{"formula": "tungstenite (WS2)", "sg": "P63/mmc, No. 194", "case": "neutral tungsten monovacancy, W-rich", "xc": "r²SCAN+rVV10", "defect formation energy [eV]": 6.69}